Calculated properties

Cd3Zn2S3Te2 (Cm), (010) surface, 4.2 Å film by HISS => theoretical minimum direct energy gap 3.522 eV
LiSn3BiTe5, (11-20) surface slab, about 9 Å thick (on the ordered crystal's own axes), with Pb for the outermost Sn by hybrid DFT (HSE06) => theoretical energy gap 0.86 eV
MgVO3 (Cmcm) by hybrid DFT (HSE06) (remark: doubtful) => theoretical widest band gap in the vicinity of the Fermi level 4.044 eV
TiCu2Al (P2/m), neutral point defect V_Ti, 36-atom cell by DFT (r2SCAN) => electronic density of states near the Fermi level (within about 0.4 eV) 0.702 states/eV per atom
Ir2CoZn, (110) surface slab, about 8 Å thick, with Ni for the outermost Co by DFT-PBEsol => magnetic moment per atom 0.24 μ_B/atom
SrSiAs2, (110) film, about 10 Å thick (on the ordered crystal's own axes), with Bi for the outermost As by HSE12 => conduction band minimum below the vacuum level 3.23 eV
Ca8Y (I4/mmm) by DFT (r2SCAN) => electronic density of states near the Fermi level (within about 0.2 eV) 1.200 states/eV per atom
LiNbO3-type MgTiO3, point defect As_Ti, 1 in 8 by PET-OMat-S+D3(BJ) (machine-learned potential) => ΔE_sub 5.99 eV